| Compound | System | Functional | Remark | 2D density of O(film)···Au(electrode) close contacts [per nm²] | Shortest O(film)–Au(electrode) distance [Å] | Average contact length d$_{avg}$ from oxygen in the film to gold in the electrode [Å] | 2D density of Ti(film)···Au(electrode) close contacts [per nm²] | Shortest Ti(film)–Au(electrode) distance [Å] | Average contact length d$_{avg}$ from titanium in the film to gold in the electrode [Å] |
|---|---|---|---|---|---|---|---|---|---|
| a shorted capacitor of tetragonal (P4mm) BaTiO3 (001) on SrO-ended SrRuO3(001) and under Au(001) | 17 cation planes thick, ending in TiO2, cubic perovskite SrRuO3 and fcc Au strained to fit the film, abrupt single-domain model, polarized away from the top interface, at the interface that the polarization points away from | r2SCAN+rVV10 | not checked against measurements | 12.7 | 2.40 | 2.40 | 25.4 | 3.21 | 3.21 |